DFT results

GaIr2Mg3Y3 in P-62m by DFT-r2SCAN => per-atom electron population of the occupied Y(4d) states 2.2, mean energy of the filled yttrium 4d states measured from the Fermi level -2.35 eV, per-atom electron population of the occupied Ir(5d) states 8.3, mean energy of the filled iridium 5d states measured from the Fermi level -2.39 eV, per-atom electron population of the occupied Ga(4s) states 1.5, mean energy of the filled gallium 4s states measured from the Fermi level -6.61 eV
Rh2Ni2TiHf2As4 in Pm by DFT-r2SCAN => elastic stiffness constant C11 232 GPa, elastic stiffness constant C12 114 GPa, elastic stiffness constant C13 106 GPa, elastic stiffness constant C22 229 GPa, elastic stiffness constant C23 124 GPa, elastic stiffness constant C33 262 GPa